DFT results

With PBEsol, we obtain for CsBiSTe (space group R3m) a lowest zone-center optical phonon frequency (negative if imaginary) of 43.79 cm⁻¹.

With PET-MAD-S 1.6 (machine-learned potential), we obtain for Sc₄Au₃Ge (space group #166) a lowest zone-center optical phonon frequency (negative if imaginary) of 39.08 cm⁻¹.

With PET-OMAD-S (machine-learned potential), we obtain for KNaPdSe₂ (space group #36) a lowest zone-center optical phonon frequency (negative if imaginary) of 37.93 cm⁻¹.

Calculations on ZnInPS (space group #160) with PET-MAD-S 1.6 (machine-learned potential) yield a lowest zone-center optical phonon frequency (negative if imaginary) of 63.37 cm⁻¹.

With PET-MAD-S 1.6 (machine-learned potential), we obtain for V₇Ru₅ (space group #65) a lowest zone-center optical phonon frequency (negative if imaginary) of 119.5 cm⁻¹.

Calculations on Rb2LiCrBr6 (space group P-3m1) with PET-OMat-S+D3(BJ) (machine-learned potential) yield a lowest zone-center optical phonon frequency (negative if imaginary) of 25.65 cm⁻¹.

With PET-OMat-S (machine-learned potential), we obtain for LaScNi₂Si₂ (space group #164) a lowest zone-center optical phonon frequency (negative if imaginary) of 96.84 cm⁻¹.

With PBEsol, we obtain for strontium zinc oxide (space group #166) a lowest zone-center optical phonon frequency (negative if imaginary) of 117.5 cm⁻¹, an average ε∞ of 3.461, a directionally averaged long-wavelength refractive index of 1.860 and a birefringence (ne − no) of 0.157.

Calculations on Ag5Cu (space group P4/mmm) with PBEsol yield a lowest zone-center optical phonon frequency (negative if imaginary) of 62.77 cm⁻¹.

Calculations on WMo₂Se₆ (space group #8) with MACE-MPA-0+D3(BJ) (machine-learned potential) yield a lowest zone-center optical phonon frequency (negative if imaginary) of 68.01 cm⁻¹.

With PBEsol, we obtain for Ti₂RuAu (space group #123) a lowest zone-center optical phonon frequency (negative if imaginary) of 86.19 cm⁻¹.

With PBEsol, we obtain for Ca2Au3Zn6 (space group P-62m) a lowest zone-center optical phonon frequency (negative if imaginary) of 57.69 cm⁻¹.

With PBEsol, we obtain for SrRuFeO₆ (space group #149) (remark: doubtful) a lowest zone-center optical phonon frequency (negative if imaginary) of 122.2 cm⁻¹.

With MEAM (force field), we obtain for Pt₃Ni₄ (space group #166) a lowest zone-center optical phonon frequency (negative if imaginary) of 43.27 cm⁻¹.

With rVV10, we obtain for PdSnSe₄ (space group #12) a lowest zone-center optical phonon frequency (negative if imaginary) of 74.18 cm⁻¹.

Calculations on CoPt₂Ni (space group #166) with MACE-MPA-0 (machine-learned potential) yield a lowest zone-center optical phonon frequency (negative if imaginary) of 59.26 cm⁻¹.

Calculations on Hf₄Sb₂AsP (space group #164) with PET-OMAD-S (machine-learned potential) yield a lowest zone-center optical phonon frequency (negative if imaginary) of 73.86 cm⁻¹.

With PBEsol, we obtain for VRuIrGa (space group #216) a lowest zone-center optical phonon frequency (negative if imaginary) of 179.4 cm⁻¹.

Calculations on Y₄TaN₅ (space group #79) with PBEsol yield a lowest zone-center optical phonon frequency (negative if imaginary) of 150.4 cm⁻¹.

With PBEsol, we obtain for YHfIr2 (space group P4/mmm) a lowest zone-center optical phonon frequency (negative if imaginary) of 86.04 cm⁻¹.

With PET-OMat-S (machine-learned potential), we obtain for ZnWN₂ (space group #194) a lowest zone-center optical phonon frequency (negative if imaginary) of 27.39 cm⁻¹.

Calculations on ScSbSe (space group P4/nmm) with PET-OMat-S (machine-learned potential) yield a lowest zone-center optical phonon frequency (negative if imaginary) of 39.40 cm⁻¹.

Calculations on In3Al2N4As (space group R3m) with PET-MAD-S 1.6 (machine-learned potential) yield a lowest zone-center optical phonon frequency (negative if imaginary) of 46.36 cm⁻¹.

With SevenNet-0 (machine-learned potential), we obtain for Nb₂WMo (space group #225) a lowest zone-center optical phonon frequency (negative if imaginary) of 24.83 cm⁻¹.

With PBEsol+D3, we obtain for Rb2CdF4 (space group I4/mmm) a lowest zone-center optical phonon frequency (negative if imaginary) of 71.34 cm⁻¹.

With MACE-MPA-0 (machine-learned potential), we obtain for Ni₃AuBi₈ (space group #148) a lowest zone-center optical phonon frequency (negative if imaginary) of 27.68 cm⁻¹.

Calculations on Ca₂Pd (space group #189) with PET-OMat-S (machine-learned potential) yield a lowest zone-center optical phonon frequency (negative if imaginary) of 48.90 cm⁻¹.

With MACE-MPA-0 (machine-learned potential), we obtain for MgHf₄Zn (space group #123) a lowest zone-center optical phonon frequency (negative if imaginary) of 54.59 cm⁻¹.

With PBEsol, we obtain for Ga₂Al₂AsSb₃ (space group #8) a lowest zone-center optical phonon frequency (negative if imaginary) of 44.01 cm⁻¹.

With PET-OMat-S (machine-learned potential), we obtain for YMnPdSi₂ (space group #119) a lowest zone-center optical phonon frequency (negative if imaginary) of 132.4 cm⁻¹.

Calculations on TiTa₄Mo₅ (space group #123) with EAM (force field) yield a lowest zone-center optical phonon frequency (negative if imaginary) of 53.69 cm⁻¹.

With PBEsol, we obtain for CdHg4S2Se3 (space group I-4m2) a lowest zone-center optical phonon frequency (negative if imaginary) of 17.89 cm⁻¹.